First-principles data

Task: estimate the DFT (r2SCAN) result for an O atom (bonded to 4 In; 3.93 Å from the defect) at an O vacancy (charge 0; the missing O was bonded to 1 In, 1 Ga and 2 Zn; nearest metals Ga at 1.7 Å, In at 1.9 Å, Zn at 2.0 Å, Zn at 2.6 Å and Ga at 2.8 Å) in amorphous In-Ga-Zn oxide (In:Ga:Zn = 2:1:3) (remark: such values missed their lab check; a learned potential made the glass; it may ionize in a larger cell).
Answer: ¹⁷O quadrupolar coupling constant C_Q -1.38 MHz and quadrupolar asymmetry parameter ηQ 0.68